First-principles data

crystal	symmetry	theory	result
B₂K₃O₆Pu	C2/m	DFT (r2SCAN)	nearest-neighbour bond length d(B–O) 1.38 Å; nearest-neighbour bond length d(Pu–O) 2.37 Å; nearest-neighbour bond length d(K–O) 2.68 Å
Np₃Te₄	I4̄3d	r²SCAN+rVV10	nearest-neighbour bond length d(Np–Te) 3.18 Å
CuO₈ScW₂	P1̄	DFT (r2SCAN)	nearest-neighbour bond length d(W–O) 1.78 Å; nearest-neighbour bond length d(Cu–O) 1.82 Å; nearest-neighbour bond length d(Sc–O) 2.10 Å
Mo₇W₅	P2/m	DFT (r2SCAN)	distance between nearest molybdenum atoms 2.73 Å; nearest-neighbour bond length d(W–Mo) 2.73 Å; distance between nearest tungsten atoms 2.74 Å
C₅MoTi₄	R3̄m	DFT (r2SCAN)	nearest-neighbour bond length d(Ti–C) 2.15 Å; nearest-neighbour bond length d(Mo–C) 2.17 Å
B₂CCu₂NY₂	P4mm	DFT (r2SCAN)	nearest-neighbour bond length d(B–N) 1.42 Å; nearest-neighbour bond length d(B–C) 1.46 Å; nearest-neighbour bond length d(Cu–B) 2.22 Å; nearest-neighbour bond length d(Y–N) 2.33 Å; nearest-neighbour bond length d(Y–C) 2.40 Å
CrMn5	Cmmm	DFT (r2SCAN)	distance between nearest manganese atoms 2.65 Å; nearest-neighbour bond length d(Cr–Mn) 2.67 Å
Au4In	C2/m	DFT (r2SCAN)	distance between nearest gold atoms 2.92 Å; nearest-neighbour bond length d(Au–In) 2.92 Å
NTiV	P2₁/c	DFT (r2SCAN)	nearest-neighbour bond length d(V–N) 1.99 Å; nearest-neighbour bond length d(Ti–N) 2.06 Å
CeF₇Tl₃	Cm	DFT (r2SCAN)	nearest-neighbour bond length d(Ce–F) 2.18 Å; nearest-neighbour bond length d(Tl–F) 2.54 Å
scheelite-type O₄OsRb	-	DFT (r2SCAN)	nearest-neighbour bond length d(Os–O) 1.74 Å; nearest-neighbour bond length d(Rb–O) 2.93 Å
Cu₃O₆P	Cmc2₁	DFT (r2SCAN)	nearest-neighbour bond length d(P–O) 1.53 Å; nearest-neighbour bond length d(Cu–O) 1.81 Å
TiBiSb	Fmmm	DFT (r2SCAN)	distance between nearest titanium atoms 2.93 Å; nearest-neighbour bond length d(Ti–Sb) 2.96 Å; nearest-neighbour bond length d(Ti–Bi) 3.00 Å
LaGa3Ge	Cmcm	DFT (r2SCAN)	nearest-neighbour bond length d(Ga–Ge) 2.52 Å; distance between nearest gallium atoms 2.59 Å; nearest-neighbour bond length d(La–Ge) 3.17 Å
Co₉V₂Zn	P4/mmm	DFT (r2SCAN)	distance between nearest cobalt atoms 2.47 Å; nearest-neighbour bond length d(V–Co) 2.47 Å; nearest-neighbour bond length d(Co–Zn) 2.49 Å
F₂Mn	P4₂/nmc	r²SCAN+U	nearest-neighbour bond length d(Mn–F) 2.14 Å